Simulation summary

compound & system & functional & remark & result \\
\hline
an isolated pair of neutral H and Hf atoms & lowest electronic state found & scalar-relativistic r2SCAN & - & energy of the highest occupied orbital at an internuclear distance of 1.3 Å -3.35 eV; energy of the highest occupied orbital at an internuclear distance of 1.4 Å -3.39 eV \\
BaF2(111) & reaction Ba* + 2 F* + Al(CH3)3(g) → Ba vacancy + BaF(CH3)(g) + AlF(CH3)2(g) at a top Ba atom (originally bonded to 7 F), 1.48 nm² cell & rev-vdW-DF2//r2SCAN+rVV10 & r2SCAN+rVV10 missed its lab check on which materials etch & overall reaction energy per removed atom 6.24 eV \\
gas-phase dissociative electron attachment e⁻ + MoO2(OMe)2 → MoO(OMe)2 + O⁻ & - & r2SCAN-D4//ωB97X-D3(BJ) & not checked against measurements; a ground state's spin is unsure & thermodynamic threshold (T = 0 K) 5.56 eV \\
one potassium atom on a suspended hexagonal BN single layer with a four-atom nanopore centred on a missing B site, its three neighbours also missing & relaxed adsorption geometry & r2SCAN+rVV10 & this method missed its lab check & atom–sheet distance, measured from the sheet's mid-plane 1.97 Å \\
aluminium nitride (AlN) & As at the N position, charge +3, spin 1/2, about C1 symmetry, nucleus: Al with 3 N at 1.82 to 1.85 Å and 1 As at 2.51 Å, 2.51 Å from the atom with the most spin & HSE06 & the isotropic part lacks core polarization & smallest-magnitude principal component of A(²⁷Al) 9.33 MHz; intermediate-magnitude principal component of A(²⁷Al) -9.70 MHz; largest-magnitude principal component of A(²⁷Al) -10.1 MHz \\
perovskite compound PbTiO3 & orthorhombic Amm2 film, (001) epitaxy, isotropic in-plane strain +2%, pseudocubic b ≥ a & LDA & the same calculation in PBEsol on the r2SCAN+rVV10 structure missed its lab check & electronic contribution to the permittivity along a 7.28; high-frequency dielectric constant along b 7.28; cc component of the high-frequency dielectric tensor ε∞ 7.73 \\
borosilicate glass with an atomic ratio B:Si = 4:15 (modeled as Si30B8O72) & reaction B-O + H2O → B-OH + H-O of one molecule with one B-O bond, scissile bond of 1.37 Å chosen to give a low-energy product, attacked B center 3-fold coordinated by O, departing O 2-fold by B with a bond angle of 130° & rev-vdW-DF2 on r2SCAN+rVV10 geometries & not checked against measurements; the glass is a bond-switching model & ΔE(free molecule + empty glass → pre-reaction complex) -0.44 eV \\
reaction Mo((CH3)3CN)* → Mo(CH3C(CH2)(CH3)N)* + H* on Si-terminated Mo5Si3(110) & - & rev-vdW-DF2 & this method missed its lab check & activation energy from the adsorbed reactant 2.04 eV \\